DFT results

scandium zirconium sulfide (ScZrS) (space group P4/nmm, No. 129), neutral Sc on the Zr site, 24-atom supercell, elemental reference states / PET-OMAD-S (machine-learned potential) / formation energy: -0.1 eV
In3Al5PAs7 (space group Pm, No. 6), neutral P interstitial, 32-atom supercell, elemental reference states / PBEsol+D3(BJ) (remark: doubtful: it includes the strain energy of another functional's geometry) / formation energy: 2.5 eV
magnesium cadmium sulfide (MgCd5S6) (space group P3m1, No. 156), neutral Cd on the Mg site, 48-atom supercell, elemental reference states / r2SCAN meta-GGA / formation energy: 1.7 eV
tantalum tungsten nitride (TaW2N3) (space group P3m1, No. 156), neutral W vacancy (site 3 of 4), 48-atom supercell, elemental reference states / OFR2 (remark: doubtful: it includes the strain energy of another functional's geometry) / formation energy: 0.9 eV
intermetallic V3Cr5 (space group Im-3m, No. 229), neutral Cr vacancy (next to 8 Cr), Cr-rich environment, 32 atoms per supercell / r2SCAN meta-GGA / formation energy: 4.1 eV
La2Sc2Ge2N (space group I4/mmm, No. 139), neutral Sc vacancy, 35-atom supercell, elemental reference states / BLYP (remark: doubtful: it includes the strain energy of another functional's geometry) / formation energy: 2.1 eV
VS2N3Br2 (space group P-1), neutral Xe interstitial, 32-atom cell, from the pure elements / r2SCAN+D3(BJ) / formation energy: 1.4 eV
Ta3Nb5As3P5 (space group Cm, No. 8), neutral H interstitial, 32-atom supercell, elemental reference states / SevenNet-l3i5 (machine-learned potential) / formation energy: 0.3 eV